{"formula": "Pt3Ag7", "sg": "C2/m", "xc": "r2SCAN", "avg. Bader vol. (Pt) [Å³]": 18.9, "avg. Bader vol. (Ag) [Å³]": 15.5}
{"formula": "LuTeAt", "sg": "Pmmn", "xc": "r2SCAN+rVV10", "avg. Bader vol. (Lu) [Å³]": 15.8, "avg. Bader vol. (Te) [Å³]": 44.5, "avg. Bader vol. (At) [Å³]": 52.2}
{"formula": "TaCrIr2", "sg": "P4/mmm", "xc": "r2SCAN", "avg. Bader vol. (Ta) [Å³]": 12.2, "avg. Bader vol. (Cr) [Å³]": 9.8, "avg. Bader vol. (Ir) [Å³]": 18.7}
{"formula": "CmZr2F12", "sg": "C2/m", "xc": "r2SCAN", "average Bader volume of Cm [Å³]": 14.0, "avg. Bader vol. (Zr) [Å³]": 9.5, "avg. Bader vol. (F) [Å³]": 13.5}
{"formula": "K2BaPu3O12", "sg": "P-1", "xc": "r2SCAN+U", "avg. Bader vol. (K) [Å³]": 22.4, "avg. Bader vol. (Ba) [Å³]": 23.1, "avg. Bader vol. (Pu) [Å³]": 13.5, "avg. Bader vol. (O) [Å³]": 16.6}
{"formula": "CaAu2Si", "sg": "Cmcm", "xc": "r2SCAN", "avg. Bader vol. (Ca) [Å³]": 14.2, "avg. Bader vol. (Au) [Å³]": 27.0, "avg. Bader vol. (Si) [Å³]": 15.1}
{"formula": "Ag4ZnGa2", "sg": "Immm", "xc": "r2SCAN", "avg. Bader vol. (Ag) [Å³]": 17.9, "avg. Bader vol. (Zn) [Å³]": 14.5, "avg. Bader vol. (Ga) [Å³]": 15.9}
{"formula": "manganese sesquioxide (Mn2O3)", "sg": "P-1", "xc": "r2SCAN+U", "avg. Bader vol. (Mn) [Å³]": 8.3, "avg. Bader vol. (O) [Å³]": 13.4}
{"formula": "LaSeF", "sg": "Pnma", "xc": "r2SCAN+rVV10", "avg. Bader vol. (La) [Å³]": 20.6, "avg. Bader vol. (Se) [Å³]": 39.9, "avg. Bader vol. (F) [Å³]": 14.8}
{"formula": "YNiAl2", "sg": "Cmmm", "xc": "r2SCAN", "avg. Bader vol. (Y) [Å³]": 16.3, "avg. Bader vol. (Ni) [Å³]": 25.4, "avg. Bader vol. (Al) [Å³]": 15.9}
{"formula": "Sr3Mn2AlO9", "sg": "P-3m1", "xc": "r2SCAN+U", "avg. Bader vol. (Sr) [Å³]": 14.6, "avg. Bader vol. (Mn) [Å³]": 6.5, "avg. Bader vol. (Al) [Å³]": 3.2, "avg. Bader vol. (O) [Å³]": 11.7}
{"formula": "CaMgPt", "sg": "P-62m", "xc": "r2SCAN", "avg. Bader vol. (Ca) [Å³]": 13.9, "avg. Bader vol. (Mg) [Å³]": 7.8, "avg. Bader vol. (Pt) [Å³]": 42.9}
{"formula": "Ti3NbSn2", "sg": "Cmmm", "xc": "r2SCAN", "avg. Bader vol. (Ti) [Å³]": 12.7, "avg. Bader vol. (Nb) [Å³]": 20.7, "avg. Bader vol. (Sn) [Å³]": 25.8}
{"formula": "Zr4PN2S", "sg": "P-6m2", "xc": "r2SCAN", "avg. Bader vol. (Zr) [Å³]": 12.8, "avg. Bader vol. (P) [Å³]": 21.8, "avg. Bader vol. (N) [Å³]": 13.1, "avg. Bader vol. (S) [Å³]": 21.3}
{"formula": "CaMgAg2Al2", "sg": "P-3m1", "xc": "r2SCAN", "avg. Bader vol. (Ca) [Å³]": 15.4, "avg. Bader vol. (Mg) [Å³]": 6.2, "avg. Bader vol. (Ag) [Å³]": 33.1, "avg. Bader vol. (Al) [Å³]": 18.9}
{"formula": "Ca2Sb", "sg": "I4/mmm", "xc": "r2SCAN+rVV10", "avg. Bader vol. (Ca) [Å³]": 16.6, "avg. Bader vol. (Sb) [Å³]": 55.0}
{"formula": "ScVO4", "sg": "P2/c", "xc": "r2SCAN", "avg. Bader vol. (Sc) [Å³]": 8.3, "avg. Bader vol. (V) [Å³]": 6.3, "avg. Bader vol. (O) [Å³]": 11.6}
{"formula": "Ca6Pt5Ag", "sg": "Cmmm", "xc": "r2SCAN", "avg. Bader vol. (Ca) [Å³]": 12.8, "avg. Bader vol. (Pt) [Å³]": 30.6, "avg. Bader vol. (Ag) [Å³]": 26.5}
{"formula": "MgCr4S8", "sg": "R-3m", "xc": "r2SCAN", "avg. Bader vol. (Mg) [Å³]": 5.4, "avg. Bader vol. (Cr) [Å³]": 9.4, "avg. Bader vol. (S) [Å³]": 24.3}
{"formula": "CH3CeO7S", "sg": "P4_1", "xc": "r2SCAN+U", "avg. Bader vol. (Ce) [Å³]": 17.4, "avg. Bader vol. (H) [Å³]": 3.1, "avg. Bader vol. (C) [Å³]": 6.4, "avg. Bader vol. (S) [Å³]": 3.4, "avg. Bader vol. (O) [Å³]": 15.3}
{"formula": "Na2Nb4O11", "sg": "R-3c", "xc": "r2SCAN", "avg. Bader vol. (Na) [Å³]": 9.3, "avg. Bader vol. (Nb) [Å³]": 8.8, "avg. Bader vol. (O) [Å³]": 13.8}
{"formula": "LaYIn4", "sg": "Imm2", "xc": "r2SCAN", "avg. Bader vol. (La) [Å³]": 25.3, "avg. Bader vol. (Y) [Å³]": 19.8, "avg. Bader vol. (In) [Å³]": 29.4}
{"formula": "V2Co3Ir3", "sg": "Pmmm", "xc": "r2SCAN", "avg. Bader vol. (V) [Å³]": 8.7, "avg. Bader vol. (Co) [Å³]": 10.8, "avg. Bader vol. (Ir) [Å³]": 16.8}
{"formula": "La2Rh4GeSi3", "sg": "P-4m2", "xc": "r2SCAN", "avg. Bader vol. (La) [Å³]": 20.0, "avg. Bader vol. (Rh) [Å³]": 19.9, "avg. Bader vol. (Ge) [Å³]": 15.4, "avg. Bader vol. (Si) [Å³]": 14.3}